DFT results

| crystal | system | functional | remark | energy relative to the rutile phase [meV per formula unit] |
|---|---|---|---|---|
| anatase TiO2 co-doped with 1 Sc and 1 V on Ti sites per 16 formula units | lowest arrangement found, stress-free | DFT (LDA) | the same calculation in r2SCAN+rVV10 missed its lab check; these methods wrongly put other TiO2 phases below rutile | -21.6 |
| anatase TiO2 co-doped with 1 Gd and 1 Ta on Ti sites per 16 formula units | lowest arrangement found, stress-free | DFT-PBEsol | the same calculation in r2SCAN+rVV10 missed its lab check; the rutile cell can't hold a distortion that may lower it; these methods wrongly put other TiO2 phases below rutile | -50.6 |